[r2SCAN on HSE06 geometries] aluminum nitride, Ga replacing Al adjacent to O replacing N, charge 0, spin 1/2, about Cs symmetry, nucleus: N with 4 Al at 1.89 to 1.90 Å, 3.6 Å from the atom with the most spin, mean of 2 alike (remark: this charge is never the stable one; in a test radical the isotropic part was over 25% off the all-electron value): isotropic ¹⁴N hyperfine coupling a = 6.42 MHz, axial ¹⁴N hyperfine coupling b (A∥ = a + 2b) = 0.50 MHz
[r2SCAN on HSE06 geometries] beta-Si3N4 in P63/m, Ge on Si's site next to Ge on Si's site, charge -1, spin 1/2, about C1 symmetry, nucleus: N with 2 Si at 1.66 to 1.69 Å and 1 Ge at 1.93 Å, 1.93 Å from the atom with the most spin (remark: this charge is never the stable one; in a test radical the isotropic part was over 25% off the all-electron value): isotropic ¹⁴N hyperfine coupling a = 93.2 MHz, axial ¹⁴N hyperfine coupling b (A∥ = a + 2b) = 7.49 MHz
[r2SCAN on HSE06 geometries] gallium nitride, P replacing N adjacent to interstitial N, charge 0, spin 1/2, about Cs symmetry, nucleus: N with 1 P at 1.61 Å and 3 Ga at 1.89 to 2.18 Å, part of the defect, 1.61 Å from the atom with the most spin (remark: in a test radical the isotropic part was over 25% off the all-electron value): isotropic ¹⁴N hyperfine coupling a = 11.8 MHz, axial ¹⁴N hyperfine coupling b (A∥ = a + 2b) = 8.68 MHz
[r2SCAN on HSE06 geometries] boron nitride in F-43m, no. 216, Si replacing B adjacent to a N vacancy, charge +1, spin 1/2, about Cs symmetry, nucleus: N with 3 B at 1.55 to 1.58 Å and 1 Si at 1.81 Å, 2.97 Å from the atom with the most spin, mean of 2 alike (remark: in a test radical the isotropic part was over 25% off the all-electron value): isotropic ¹⁴N hyperfine coupling a = 10.3 MHz, axial ¹⁴N hyperfine coupling b (A∥ = a + 2b) = 1.40 MHz